First-principles data

Compound, Symmetry, Case, Method, Remark, Result
MoSi2 (molybdenum disilicide), I4/mmm, "beryllium-for-silicon substitution (Be_Si), Δμi ≤ 0 and vacancy E_f ≥ 0 as the only bounds on the rich limits, no limits from other compounds", PBEsol on r2SCAN geometries, not checked against measurements; may not be converged with the cell's size, "solution energy (Mo-rich, Be from bulk Be) -0.24 eV; solution energy (Si-rich, Be from bulk Be) 0.66 eV"
amorphous phase of Nb2O5, -, "one H2O molecule, most stable location in one simulation box, center-to-nearest-atom distance in undisturbed glass: 2.54 Å, shortest contact: H···O 1.55 Å", rev-vdW-DF2 on r2SCAN+rVV10 geometries, "not checked against measurements; a learned potential made the glass; for the intact gas, which may also react with the glass", "solution energy (from the free gas, negative if bound) -1.38 eV"
Ti (titanium), P63/mmc, "one sulfur atom captured by a single vacancy, sulfur uptake from gaseous S2 at a site bordered by 10 Ti, counting the cost of creating the vacancy", r2SCAN meta-GGA, not checked against measurements, solution energy (without zero-point energy) -1.81 eV; solution energy (with zero-point energy) -1.79 eV
amorphous MgSiO3, -, "one Ar atom, at one cell's lowest site, centred 2.3 Å from the nearest atom of the undisturbed glass, closest contact Ar to O 2.86 Å", rev-vdW-DF2 on r2SCAN+rVV10 geometries, not checked against measurements; a learned potential made the glass; bonds of the glass change, "solution energy (from the free gas, negative if bound) 0.31 eV"
ZrB2, P6/mmm, "Sb on Zr's site, rich limits set by the pure elements or spontaneous vacancies, ignoring other compounds", r2SCAN meta-GGA, not checked against measurements; may not be converged with the cell's size, "solution energy (Zr-rich, Sb from bulk Sb) 7.83 eV; solution energy (B-rich, Sb from bulk Sb) 4.63 eV"
TaN, P-6m2, Bi on N's site, PBEsol on r2SCAN geometries, not checked against measurements, solution energy (against bulk Bi and N2) 13.75 eV
IrO2 (iridium dioxide), P42/mnm, "argon interstitial (Ar_i), most favorable site, Ar coordination: 6 O + 6 Ir, reference state: Ar(g)", r2SCAN+rVV10 on rescaled r2SCAN geometries, not checked against measurements, solution energy (without zero-point energy) 8.92 eV; solution energy (with zero-point energy from r2SCAN) 8.98 eV
one additional Ag atom in an H-free amorphous SiOC network with 9% C, -, "charge 0 e, most stable site in each amorphous cell, cell-averaged", r2SCAN+rVV10 on r2SCAN geometries, not checked against measurements; the glass is a bond-switching model, solution energy (against bulk Ag) 2.52 eV; solution energy (against a free Ag atom) -0.65 eV
Ni3Si (trinickel silicide), Pm-3m, calcium-for-nickel substitution (Ca_Ni), RPBE on r2SCAN geometries, not checked against measurements, solution energy (against bulk Ca and bulk Ni) 2.87 eV
amorphous HfO2 with one added Fe atom, -, "charge q = +1, EF − E_VBM = Eg/2, mean of the per-cell minimum-energy sites", HSE06 on r2SCAN geometries, not checked against measurements; a learned potential made the glass; the glass settled further in some cells, solution energy (against a free Fe atom) -2.92 eV
Ti2CN, I41/amd, "one B atom captured by the C monovacancy, vacancy creation plus B insertion beside 6 Ti, B2H6 dissociating to supply B and give off H2, removed C at the pure element's chemical potential", PBEsol on rescaled r2SCAN geometries, not checked against measurements, solution energy (without zero-point energy) 0.96 eV; solution energy (with zero-point energy from r2SCAN) 0.65 eV
amorphous WSi2 with one added Be atom, -, "seeded in the largest open-volume sites and relaxed, site-averaged", PBEsol on r2SCAN geometries, not checked against measurements; a learned potential made the glass; the glass settled further at some sites, solution energy (against bulk Be) -0.13 eV
Ta4N3, I4/mmm, "cadmium-for-nitrogen substitution (Cd_N), rocksalt superstructure with ordered vacancies, minimum over the inequivalent sites", r2SCAN meta-GGA, not checked against measurements; the ideal crystal is unstable in this method, solution energy (against bulk Cd and N2) 9.94 eV
MoP (molybdenum phosphide), P-6m2, "one N atom captured by the P monovacancy, vacancy creation plus N insertion beside 6 Mo, NH3 dissociating to supply N and give off H2, removed P at the pure element's chemical potential", PBEsol on rescaled r2SCAN geometries, not checked against measurements, solution energy (without zero-point energy) 3.29 eV; solution energy (with zero-point energy from r2SCAN) 2.84 eV
TaB2, P6/mmm, In on Ta's site, r2SCAN meta-GGA, not checked against measurements; the ideal crystal is unstable in this method, solution energy (against bulk In and bulk Ta) 5.45 eV
NbN (niobium mononitride), P-6m2, "rhenium-for-niobium substitution (Re_Nb), Δμi ≤ 0 and vacancy E_f ≥ 0 as the only bounds on the rich limits, no limits from other compounds", r2SCAN meta-GGA, not checked against measurements, "solution energy (Nb-rich, Re from bulk Re) 2.86 eV; solution energy (N-rich, Re from bulk Re) 0.20 eV"
Al3Ni2, P-3m1, "bromine interstitial (Br_i), lowest-energy site, Br referenced to HBr with H2 as by-product", PBEsol on rescaled r2SCAN geometries, "not checked against measurements; the lowest interstitial has a host atom off its site, which may take a high barrier to reach", solution energy (without zero-point energy) 3.38 eV; solution energy (with zero-point energy from r2SCAN) 3.38 eV
RhSi (rhodium silicide), Pnma, "tungsten-for-rhodium substitution (W_Rh), Δμi ≤ 0 and vacancy E_f ≥ 0 as the only bounds on the rich limits, no limits from other compounds", PBEsol on r2SCAN geometries, not checked against measurements, "solution energy (Rh-rich, W from bulk W) 2.44 eV; solution energy (Si-rich, W from bulk W) 0.67 eV"
amorphous phase of MgAl2O4, -, "one Kr atom, most stable location in one simulation box, center-to-nearest-atom distance in undisturbed glass: 2.31 Å, shortest contact: Kr···Mg 2.60 Å", r2SCAN on r2SCAN+rVV10 geometries, not checked against measurements; a learned potential made the glass; bonds of the glass change, "solution energy (from the free gas, negative if bound) 1.53 eV"
Ti5Si3 (pentatitanium trisilicide), P63/mcm, "one F atom captured by the Ti monovacancy, ground-state Ti vacancy site, 5 Ti around F, vacancy formation counted, F referenced to gas-phase F2, removed Ti to the element", r2SCAN meta-GGA, not checked against measurements; a site further from the vacancy may bind it more, solution energy (without zero-point energy) -1.28 eV; solution energy (with zero-point energy) -1.26 eV
V2N, P-31m, interstitial Re, PBEsol on r2SCAN geometries, not checked against measurements, solution energy (against bulk Re) 6.19 eV
Re (rhenium), P63/mmc, lanthanum at a substitutional site (La_Re), PBEsol on r2SCAN geometries, not checked against measurements; may not be converged with the cell's size, solution energy (against bulk La) 3.83 eV
ZrC (zirconium monocarbide), Fm-3m, "sodium-for-zirconium substitution (Na_Zr), Δμi ≤ 0 and vacancy E_f ≥ 0 as the only bounds on the rich limits, no limits from other compounds", RPBE on r2SCAN geometries, not checked against measurements, "solution energy (Zr-rich, Na from bulk Na) 5.97 eV; solution energy (C-rich, Na from bulk Na) 5.10 eV"
AlTiN2, I41/amd, "boron interstitial (B_i), B in its ground-state site, adjacent to 3 N and 1 Al, alpha-rhombohedral boron as the reference state", RPBE on rescaled r2SCAN geometries, not checked against measurements, solution energy (without zero-point energy) 5.08 eV
amorphous phase of Ga2O3, -, "one triplet O2 molecule, deepest energy well in a single cell, centered 2.37 Å from the closest atom of the undisturbed matrix, with a closest O–O contact of 2.39 Å", rev-vdW-DF2 on r2SCAN+rVV10 geometries, not checked against measurements; a learned potential made the glass; the search can miss sites where the gas takes an electron or reacts, "solution energy (from the free gas, negative if bound) 0.79 eV"
Ni (nickel), Fm-3m, "one boron atom captured by a single vacancy, FM order, 8 Ni around B, vacancy creation included, B from B2H6 decomposition with H2 evolution", PBEsol on rescaled RPBE geometries, not checked against measurements, solution energy (without zero-point energy) 0.63 eV; solution energy (with zero-point energy from RPBE) 0.24 eV
low-density a-SiO2 with one extra La atom, -, "charge q = +1, EF − E_VBM = Eg/2, mean of the per-cell minimum-energy sites", r2SCAN+rVV10 on r2SCAN geometries, not checked against measurements; the glass is a bond-switching model, solution energy (against bulk La) -1.51 eV; solution energy (against a free La atom) -5.73 eV
HfC (hafnium monocarbide), Fm-3m, platinum-for-carbon substitution (Pt_C), PBEsol on r2SCAN geometries, not checked against measurements, solution energy (against bulk Pt and diamond) 4.08 eV
Mo3Si (trimolybdenum silicide), Pm-3n, "rhenium-for-molybdenum substitution (Re_Mo), Δμi ≤ 0 and vacancy E_f ≥ 0 as the only bounds on the rich limits, no limits from other compounds", RPBE on r2SCAN geometries, not checked against measurements, "solution energy (Mo-rich, Re from bulk Re) 0.45 eV; solution energy (Si-rich, Re from bulk Re) 0.04 eV"
ZrSi2 (zirconium disilicide), Cmcm, "oxygen interstitial (O_i), lowest-energy site, O coordinated by 1 Si and 1 Zr, relative to gas-phase O2", r2SCAN+rVV10 on rescaled r2SCAN geometries, not checked against measurements, solution energy (without zero-point energy) -1.52 eV; solution energy (with zero-point energy from r2SCAN) -1.48 eV
TiB2, P6/mmm, Re on Ti's site, optB86b-vdW on r2SCAN geometries, not checked against measurements; may not be converged with the cell's size, solution energy (against bulk Re and bulk Ti) 3.17 eV
VN, P-6m2, "Cd on N's site, rich limits set by the pure elements or spontaneous vacancies, ignoring other compounds", PBEsol on r2SCAN geometries, not checked against measurements; a structure wasn't relaxed in its final electronic state, "solution energy (V-rich, Cd from bulk Cd) 10.50 eV; solution energy (N-rich, Cd from bulk Cd) 13.26 eV"